{"formula": "NaLiCo2O4", "sg": "Pmm2", "xc": "DFT-PBEsol", "lattice constant a [Å]": 2.846, "lattice constant b [Å]": 3.878, "lattice constant c [Å]": 6.840, "density [g/cm³]": 4.660, "mean distance to the nearest neighbour [Å]": 1.933, "shortest distance from Na to its first shell of neighbours [Å]": 2.153}
{"formula": "bismuth vanadate", "sg": "P4/nbm", "case": "-1% biaxial strain in the (001) plane", "xc": "DFT-PBEsol", "lattice constant a [Å]": 5.530, "lattice constant c [Å]": 4.844, "density [g/cm³]": 7.263, "mean distance to the nearest neighbour [Å]": 1.849, "shortest distance from O to its first shell of neighbours [Å]": 1.733, "longest distance from O to its first shell of neighbours [Å]": 1.733, "expt.": "unstrained BiVO4 (pucherite, Pbcn): density = 6.69 g/cm³"}